DFT results

Crystal  Symmetry  Functional  C24 [GPa]  C25 [GPa]  C26 [GPa]  C34 [GPa]  C35 [GPa]  C36 [GPa]
MoCrTe4  P1  r²SCAN+rVV10  7.0  1.1  -8.8  5.2  -0.9  -1.7